Al(Me-amd)(C2H5)2 adsorbed on Ni2Al3(10-11) with Al termination, Me-amd: N,N'-dimethylacetamidinate | detailed balance with unit sticking on r2SCAN+rVV10//rev-vdW-DF2 (remark: the same calculation in rev-vdW-DF2 missed its lab check on binding energies) | log10 of the rate constant for desorption in s⁻¹ at 200 °C: -3.4 | log10 of the rate constant for desorption in s⁻¹ at 300 °C: 1.1 | log10 of the rate constant for desorption in s⁻¹ at 400 °C: 4.2
CH3/D0_23-ZrAl3(110) (Al-terminated) | detailed balance with unit sticking on RPBE//rev-vdW-DF2 (remark: the same calculation in rev-vdW-DF2 missed its lab check on binding energies) | log10 of the rate constant for desorption in s⁻¹ at 200 °C: -3.0 | log10 of the rate constant for desorption in s⁻¹ at 300 °C: 0.2 | log10 of the rate constant for desorption in s⁻¹ at 400 °C: 2.4
AlH(CH3)2 adsorbed on the Al/Cu-terminated (001) surface of η2-CuAl, indexed with b < c < a | detailed balance with unit sticking on rev-vdW-DF2 (remark: this method missed its lab check on binding energies) | log10 of the rate constant for desorption in s⁻¹ at 200 °C: 0.3 | log10 of the rate constant for desorption in s⁻¹ at 300 °C: 3.4 | log10 of the rate constant for desorption in s⁻¹ at 400 °C: 5.5
AlH3 on Pt(111) | detailed balance with unit sticking on rev-vdW-DF2 (remark: this method missed its lab check on binding energies) | log10 of the rate constant for desorption in s⁻¹ at 200 °C: -20.7 | log10 of the rate constant for desorption in s⁻¹ at 300 °C: -14.3 | log10 of the rate constant for desorption in s⁻¹ at 400 °C: -9.8
Al(CH3CH(CH2)CH3)2Cp adsorbed on the Al termination of NiAl(100) | detailed balance with unit sticking on optB88-vdW//rev-vdW-DF2 (remark: the same calculation in rev-vdW-DF2 missed its lab check on binding energies; a bond is so stretched that an adsorbate may be little more than its pieces; an adsorbate's ring lies on the surface, and has nearly left its metal) | log10 of the rate constant for desorption in s⁻¹ at 200 °C: -12.9 | log10 of the rate constant for desorption in s⁻¹ at 300 °C: -7.0 | log10 of the rate constant for desorption in s⁻¹ at 400 °C: -3.0
CH3 on Rh(100) | detailed balance with unit sticking on r2SCAN+rVV10//rev-vdW-DF2 (remark: the same calculation in rev-vdW-DF2 missed its lab check on binding energies) | log10 of the rate constant for desorption in s⁻¹ at 200 °C: -6.3 | log10 of the rate constant for desorption in s⁻¹ at 300 °C: -2.4 | log10 of the rate constant for desorption in s⁻¹ at 400 °C: 0.3
adsorbed CHCCHCCF2 on θ-CuAl2(101) with mixed Al/Cu termination | detailed balance with unit sticking on optB88-vdW//rev-vdW-DF2 (remark: the same calculation in rev-vdW-DF2 missed its lab check on binding energies) | log10 of the rate constant for desorption in s⁻¹ at 200 °C: -13.4 | log10 of the rate constant for desorption in s⁻¹ at 300 °C: -7.5 | log10 of the rate constant for desorption in s⁻¹ at 400 °C: -3.5
Ru(dmbd)(CO)3 adsorbed on Al/Ru-terminated RuAl(110), dmbd: 2,3-dimethylbutadiene | detailed balance with unit sticking on optB88-vdW//rev-vdW-DF2 (remark: the same calculation in rev-vdW-DF2 missed its lab check on binding energies; some starts fell apart, so it may be short-lived) | log10 of the rate constant for desorption in s⁻¹ at 200 °C: -9.9 | log10 of the rate constant for desorption in s⁻¹ at 300 °C: -4.6 | log10 of the rate constant for desorption in s⁻¹ at 400 °C: -1.0
PH3 on Si-terminated hexagonal MoSi2(10-11) | detailed balance with unit sticking on r2SCAN+rVV10//rev-vdW-DF2 (remark: the same calculation in rev-vdW-DF2 missed its lab check on binding energies) | log10 of the rate constant for desorption in s⁻¹ at 200 °C: 5.5 | log10 of the rate constant for desorption in s⁻¹ at 300 °C: 7.3 | log10 of the rate constant for desorption in s⁻¹ at 400 °C: 8.6
NiCl2 on Ni(111) | detailed balance with unit sticking on rev-vdW-DF2 (remark: this method missed its lab check on binding energies) | log10 of the rate constant for desorption in s⁻¹ at 200 °C: -16.5 | log10 of the rate constant for desorption in s⁻¹ at 300 °C: -10.7 | log10 of the rate constant for desorption in s⁻¹ at 400 °C: -6.7